Simulation summary

With DFT (r2SCAN), we obtain for Ba2Cu4Zn5 [C2/m] a unscreened plasma energy of free electrons of 3.48 eV, a least unscreened plasma energy over polarisations of 3.32 eV, a lowest plasmon of 10.30 eV, a plasmonic quality −ε1/ε2 at 633 nm of 0.88, a sunlight absorbed by an opaque piece of 31 % and a daylight through a 10 nm film of 33 %.

Calculations on orthorhombic AuRu₅Sc₆ [Immm] with DFT (r2SCAN) yield a unscreened plasma energy of free electrons of 5.62 eV, a least unscreened plasma energy over polarisations of 5.45 eV, a lowest plasmon of 11.18 eV, a sunlight absorbed by an opaque piece of 42 %, a daylight through a 10 nm film of 33 % and a width of hyperbolic range of 0.00 eV.

Calculations on monoclinic Rh₂Ca₂Ge [C2/c] with DFT (r2SCAN) yield a unscreened plasma energy of free electrons of 2.55 eV, a least unscreened plasma energy over polarisations of 1.95 eV, a lowest plasmon of 11.25 eV, a sunlight absorbed by an opaque piece of 47 %, a daylight through a 10 nm film of 27 % and a width of hyperbolic range of 0.00 eV.

Calculations on rhombohedral SnIr₈La₃ [R3m] with DFT (r2SCAN) yield a unscreened plasma energy of free electrons of 2.37 eV, a lowest plasmon of 13.15 eV, a plasmonic quality −ε1/ε2 at 633 nm of 0.35, a sunlight absorbed by an opaque piece of 35 %, a daylight through a 10 nm film of 17 % and a width of hyperbolic range of 0.00 eV.

With DFT (r2SCAN), we obtain for rhombohedral Au₂Sr₃ [R3̄] a unscreened plasma energy of free electrons of 2.34 eV, a least unscreened plasma energy over polarisations of 2.09 eV, a lowest plasmon of 7.95 eV, a plasmonic quality −ε1/ε2 at 633 nm of 1.1, a sunlight absorbed by an opaque piece of 35 % and a daylight through a 10 nm film of 50 %.

Calculations on tetragonal AgRh₅Ca₂Si₂ [P4/mbm] with DFT (r2SCAN) yield a unscreened plasma energy of free electrons of 3.94 eV, a least unscreened plasma energy over polarisations of 2.91 eV, a lowest plasmon of 12.77 eV, a plasmonic quality −ε1/ε2 at 633 nm of 0.22, a sunlight absorbed by an opaque piece of 43 % and a daylight through a 10 nm film of 28 %.

With DFT (r2SCAN), we obtain for Sc2VAuN [P4/mmm] a unscreened plasma energy of free electrons of 2.32 eV, a lowest plasmon of 13.26 eV, a sunlight absorbed by an opaque piece of 48 %, a daylight through a 10 nm film of 30 % and a mean interband ε2 from 800 to 2500 nm of 27.

Calculations on monoclinic Pd₅Te₇ [C2/m] with DFT (r2SCAN) yield a unscreened plasma energy of free electrons of 3.34 eV, a least unscreened plasma energy over polarisations of 2.84 eV, a lowest plasmon of 17.03 eV, a plasmonic quality −ε1/ε2 at 633 nm of 0.75, a sunlight absorbed by an opaque piece of 31 % and a daylight through a 10 nm film of 26 %.

With DFT (r2SCAN), we obtain for TiNbSn2Sb2 [P4mm] a unscreened plasma energy of free electrons of 2.62 eV, a least unscreened plasma energy over polarisations of 1.41 eV, a lowest plasmon of 16.64 eV, a sunlight absorbed by an opaque piece of 49 %, a daylight through a 10 nm film of 17 % and a width of hyperbolic range of 0.00 eV.

Calculations on Mg8RuZn2 [C2/m] with DFT (r2SCAN) yield a unscreened plasma energy of free electrons of 4.50 eV, a least unscreened plasma energy over polarisations of 3.59 eV, a lowest plasmon of 11.97 eV, a plasmonic quality −ε1/ε2 at 633 nm of 0.57, a sunlight absorbed by an opaque piece of 29 % and a daylight through a 10 nm film of 18 %.

With DFT (r2SCAN), we obtain for cubic GaRuNiHf [F4̄3m] a unscreened plasma energy of free electrons of 4.19 eV, a lowest plasmon of 15.92 eV, a sunlight absorbed by an opaque piece of 50 %, a daylight through a 10 nm film of 27 % and a mean interband ε2 from 800 to 2500 nm of 25.

Calculations on hexagonal Ga₃Mn₂Ti₃ [P6̄2m] with DFT (r2SCAN) yield a unscreened plasma energy of free electrons of 3.27 eV, a least unscreened plasma energy over polarisations of 2.32 eV, a lowest plasmon of 16.36 eV, a plasmonic quality −ε1/ε2 at 633 nm of 0.12, a sunlight absorbed by an opaque piece of 42 % and a daylight through a 10 nm film of 23 %.